Calculated properties

At the r2SCAN with HSE06 band edges level, a substitutional W impurity at the Si site in zinc blende silicon carbide (each chemical potential set to the energy per atom of the pure element) (remark: not checked against measurements) shows a formation energy with the Fermi level at midgap of 3.59 eV and an energetically most favorable charge state, Fermi level halfway between VBM and CBM of 2 e.
At the DFT-HSE06 level, Ta on Hf's site in HfZrO4 (space group P-1) (an ordered alloy, with the pure elements as reservoirs) (remark: a hybrid suits this metal reservoir poorly; not checked against measurements) shows a formation energy with the Fermi level at midgap of 1.48 eV, an energetically most favorable charge state, Fermi level halfway between VBM and CBM of 1 e, a formation energy (charge +1, Fermi level at VBM) of -1.24 eV, a formation energy (charge 0, Fermi level at VBM) of 3.35 eV and a formation energy (charge -1, Fermi level at VBM) of 8.44 eV.
At the DFT-HSE06 level, the H interstitial in cristobalite-like germanium diselenide (space group I$\bar{4}$2d, No. 122) (each chemical potential set to the energy per atom of the pure element) (remark: not checked against measurements) shows a formation energy with the Fermi level at midgap of 0.82 eV, an energetically most favorable charge state, Fermi level halfway between VBM and CBM of 1 e, a formation energy (charge +1, Fermi level at VBM) of -0.42 eV and a formation energy (charge -1, Fermi level at VBM) of 2.73 eV.
According to DFT-HSE06, a substitutional Cd impurity at the Ga site in beta-gallium oxide (space group C2/m, No. 12) (4i site, CN = 6 (O), d$_{avg}$ = 2.00 Å, each μ equal to that of the pure element) (remark: not checked against measurements) has a formation energy with the Fermi level at midgap of 3.85 eV, an energetically most favorable charge state, Fermi level halfway between VBM and CBM of -1 e, a formation energy (charge 0, Fermi level at VBM) of 5.00 eV and a formation energy (charge -1, Fermi level at VBM) of 5.96 eV.
According to rev-vdW-DF2 with HSE06 band edges, a substitutional Be impurity at the Ti site in rutile titanium dioxide (each chemical potential set to the energy per atom of the pure element) (remark: not checked against measurements) has a formation energy with the Fermi level at midgap of 4.21 eV and an energetically most favorable charge state, Fermi level halfway between VBM and CBM of -2 e.
At the DFT-HSE06 level, interstitial Cu in rutile MgF2 (space group P42/mnm) (with the pure elements as reservoirs) (remark: a lower state may be missing; not checked against measurements) shows a formation energy with the Fermi level at midgap of 3.03 eV, an energetically most favorable charge state, Fermi level halfway between VBM and CBM of 1 e, a formation energy (charge +2, Fermi level at VBM) of -5.32 eV, a formation energy (charge +1, Fermi level at VBM) of -1.71 eV and a formation energy (charge -1, Fermi level at VBM) of 14.09 eV.
At the r2SCAN+rVV10 with HSE06 band edges level, the C interstitial in As1 Ge1 Se1 (space group Pnna, No. 52) (each chemical potential set to the energy per atom of the pure element) (remark: a lower state may be missing; not checked against measurements) shows a formation energy with the Fermi level at midgap of 3.27 eV and an energetically most favorable charge state, Fermi level halfway between VBM and CBM of 0.00 e.
According to rev-vdW-DF2 with HSE06 band edges, a substitutional Co impurity at the Sn site in α-tin monoxide (space group P4/nmm, No. 129) (each chemical potential set to the energy per atom of the pure element) (remark: an unsure finite-size correction; not checked against measurements) has a formation energy with the Fermi level at midgap of 2.00 eV and an energetically most favorable charge state, Fermi level halfway between VBM and CBM of 0.00 e.